DFT results

| Compound | System | Method | Remark | Result |
|---|---|---|---|---|
| bare NiSi(010), in the setting Pnma, whose b is the shortest axis | Cl atom (in Cl2Ga; bonded to Ga) of reacted GaCl3 (split into Cl2Ga (on Ni and Si) and Cl (on Si)), coverage 0.89 per nm² | r²SCAN+rVV10 | the thin slab distorts; the surface is metastable, as it has a lower form; other products may be lower | d_Cl-Ga 2.15 Å; height relative to the topmost heavy atom of the surface before adsorption 3.7 Å |
| reaction C6H6* → cyclo[CCHCHCHCHCH]* + H* on Si-terminated TiSi(210) (axes b < c < a) | - | optB88-vdW//rev-vdW-DF2 | the same calculation in rev-vdW-DF2 missed its lab check | reaction barrier measured from the adsorbed reactant 1.24 eV; transition-state energy referenced to the vapor-phase reactant 0.51 eV |